Simulation summary

[r2SCAN-L] Sc2RuCo [P4/mmm] (remark: doubtful: it includes the strain energy of another functional's geometry): formation enthalpy = -0.5 eV atom⁻¹
[r²SCAN] Al₂Ga₂N₃As [Cm], neutral point defect V_Ga (site 4 of 4), periodic cell with 32 atoms: DOS near EF (about ±0.4 eV) = 0.074 states/eV per atom
[r²SCAN] Ni₂Ti₆N(100) surface [C2/m], film thickness 20.1 Å: average distance from each atom to its closest neighbor = 2.227 angstrom, vertical distance between the film's topmost and bottommost nuclei = 20.44 angstrom, minimum nearest-neighbour distance = 2.042 angstrom
[r²SCAN] CdLiPSe₄ [I4̄], point defect Pb_Li, 1 of 5 replaced: substitution energy E_sub = 3.1 eV
[r²SCAN] LaRhSi3 [I4mm], neutral La vacancy, 25-atom cell: average outward relaxation of the first-neighbor shell around the defect = -0.066 angstrom, maximum host-atom displacement = 0.137 angstrom
[r²SCAN] Ni₅Co₆Ir [Cmmm], neutral point defect V_Ni (site 3 of 3), periodic cell with 36 atoms: average outward relaxation of the first-neighbor shell around the defect = -0.019 angstrom, maximum host-atom displacement = 0.048 angstrom
[HSEsol] Au₂AgNa₃C₆ [C2/m]: compression modulus = 47 GPa
[HSE06] Ni₆PdCo₃(010) surface [P2₁/m], film thickness 5.2 Å (remark: doubtful: it includes the strain energy of another functional's geometry): surface energy per unit area = 1.5 J/m^2
[GGA-PBEsol] InAlN2 [Pna21], (010) surface, 10.0 Å film: surface energy per unit area = 1.9 J/m^2
[PET-MAD-S 1.6+D3(BJ) (machine-learned potential)] Zn8Te3Se5 [Cm]: VRH shear modulus G = 17.57 GPa, Hill-averaged Young's modulus = 44.41 GPa, highest Γ-point phonon frequency of the simulation cell = 220.6 cm^-1, ΔE_mix vs. R3̄m ZnTe and R3̄m ZnSe = 9.630 meV atom⁻¹, ν_VRH = 0.264
[GGA-PBEsol] Rh₃MnHf₄(110) surface [P4/mmm], film thickness 9.1 Å: average distance from each atom to its closest neighbor = 2.639 angstrom, vertical distance between the film's topmost and bottommost nuclei = 7.003 angstrom, minimum nearest-neighbour distance = 2.497 angstrom
[HSE06] BSi2P [I-42d]: calculated widest DOS gap near the Fermi level EF = 0.948 eV, calculated highest occupied to lowest unoccupied eigenvalue gap = 0.948 eV